{"compound": "(011̄5)-oriented rhombohedral Al₂Zr₅N₃ surface", "space_group": "R3̄m, No. 166", "method": "DFT-r2SCAN", "surface energy per unit area [J/m2]": 1.7}
{"compound": "(101̄0)-oriented rhombohedral K₄MnF₆ surface", "space_group": "R3̄c, No. 167", "method": "r2SCAN+U", "surface energy per unit area [J/m2]": 0.4}
{"compound": "(631)-oriented tetragonal Nb₈Mn surface", "space_group": "I4/mmm, No. 139", "method": "DFT-r2SCAN", "surface energy per unit area [J/m2]": 2.5}
{"compound": "(111̄)-oriented monoclinic CdSnSbP surface", "space_group": "Cc, No. 9", "method": "r2SCAN+rVV10", "surface energy per unit area [J/m2]": 0.7}
{"compound": "(111)-oriented La₂Ti₂O₇ pyrochlore surface", "method": "DFT-r2SCAN", "remark": "may be polar", "surface energy per unit area [J/m2]": 1.1}
{"compound": "(311̄)-oriented monoclinic Li₂CaI₄ surface", "space_group": "C2/m, No. 12", "method": "r2SCAN+rVV10", "surface energy per unit area [J/m2]": 0.2}
{"compound": "(011)-oriented monoclinic Li₂B₂O₄(OH)₄ surface", "space_group": "P2₁/c, No. 14", "method": "r2SCAN+rVV10", "surface energy per unit area [J/m2]": 0.4}
{"compound": "(102)-oriented tetragonal SmPt₂Si₂ surface", "space_group": "P4/nmm, No. 129", "method": "DFT-r2SCAN", "surface energy per unit area [J/m2]": 1.5}
{"compound": "(101̄4)-oriented rhombohedral PrTiN₂ surface", "space_group": "R3̄m, No. 166", "method": "DFT-r2SCAN", "surface energy per unit area [J/m2]": 0.7}
{"compound": "(101̄1)-oriented rhombohedral WRu₅Si₄ surface", "space_group": "R3̄m, No. 166", "method": "DFT-r2SCAN", "surface energy per unit area [J/m2]": 1.6}
{"compound": "(101̄1)-oriented rhombohedral V₈Ga surface", "space_group": "R3̄, No. 148", "method": "DFT-r2SCAN", "surface energy per unit area [J/m2]": 2.4}
{"compound": "(105)-oriented tetragonal HfCo₂B₂ surface", "space_group": "I4/mmm, No. 139", "system": "treated as non-magnetic", "method": "DFT-r2SCAN", "surface energy per unit area [J/m2]": 3.1}
{"compound": "chalcopyrite ZnSnAs2", "space_group": "I-42d", "system": "(211) surface", "method": "r2SCAN+rVV10", "surface energy per unit area [J/m2]": 0.8}
{"compound": "wurtzite CdSe", "space_group": "P63mc", "system": "(11-20) surface", "method": "r2SCAN+rVV10", "surface energy per unit area [J/m2]": 0.4}
{"compound": "(201)-oriented orthorhombic Sb₂Te₃ surface", "space_group": "Pnma, No. 62", "method": "r2SCAN+rVV10", "surface energy per unit area [J/m2]": 0.2}
{"compound": "(0001)-oriented rhombohedral Fe₅Ni₂ surface", "space_group": "R3̄m, No. 166", "method": "DFT-r2SCAN", "surface energy per unit area [J/m2]": 2.4}